Computed values

[r2SCAN+D3(BJ)] C12H10Cl2HgN2O4 in P-1, #2, (001) plane strained biaxially by -4.5%, remaining dimensions unchanged: mean electron effective mass = 4.59 m_e
[DFT-PBEsol] BaSrGeS4 in P21/m, #11, -2.4% [100] uniaxial strain, lateral dimensions fixed: mean electron effective mass = 0.72 m_e
[SOGGA11] Pb2Cd4SSe5 in P3m1, #156: mean electron effective mass = 0.33 m_e
[DFT-HSE06] Zr2PtNiGe2 in R3m, #160: mean electron effective mass = 0.95 m_e
[DFT-r2SCAN] NaYbO2 in R-3m, #166: mean electron effective mass = 0.40 m_e
[HSE12] K2HgSiSe4 in I-42m, #121, constrained to the K2HgGeSe4 lattice: mean electron effective mass = 0.31 m_e
[DFT-HSE06] Ca4SbBr5 in C2/m, #12, -1.5% [010] uniaxial strain: mean electron effective mass = 0.46 m_e
[GFN1-xTB (tight binding)] B5PAs3Sb in R3m, #160, (0001) biaxial strain, ε = -1%: mean electron effective mass = 0.38 m_e